We ran r2SCAN on the recoil ejection of H from the surface of hydroxylated monoclinic HfO2(001) with 7.6 bridging OH per nm² (kick along the outward normal to the H atom, which has 1 H-O bond to the surface and is outermost, 1.06 nm² cell at 0 K) and found that its H–O internuclear separation for the bond holding it to the surface before the recoil is applied is 0.96 Å, its Bader charge on the kicked H atom before the kick is 0.66 e and its average QTAIM charge of the O atoms directly bonded to it before the impulse is -1.33 e.